First-principles data

We ran r2SCAN on Ga₃Al₃In₂As₈ (space group C2, monoclinic) and found that its formation energy per atom is -0.5 eV per atom.
When Li2AgCu2Cl5 (space group C2/m) is calculated with MACE-MPA-0 (machine-learned potential), the formation energy per atom is -1.0 eV per atom.